First-principles data

antiperovskite Sc3PbB by r2SCAN meta-GGA -> formation enthalpy -0.6 eV atom⁻¹
monoclinic Ba2CrS4 (P21/m) by r2SCAN meta-GGA -> net magnetization 0.3 μB per atom
tetragonal Eu2RuN2H2 (I4/mmm) by r2SCAN meta-GGA -> bulk elastic modulus 129 GPa
monoclinic RhSbP (P21/c) by HSE06 hybrid DFT -> calculated smallest direct gap 0.83 eV